Computed values

the sublimation Hf2(C8H14NO2)2(OiPr)6(s) → Hf2(C8H14NO2)2(OiPr)6(g) (C8H14NO2 has SMILES COCCN=C(C)C=C(C)[O-]), molecular crystal, space group P-1, 1 formula unit per primitive cell, hypothetical packing copied from the Zr analogue / rev-vdW-DF2 (remark: this method missed its lab check on differences between like compounds) / change in zero-point energy on sublimation -5.2 kJ/mol
sublimation of 2 ZnBr2(s) to Zn2Br4(g), framework structure, space group I41/acd, 16 formula units per primitive cell / rev-vdW-DF2 (remark: this method missed its lab check on differences between like compounds) / change in zero-point energy on sublimation -2.5 kJ/mol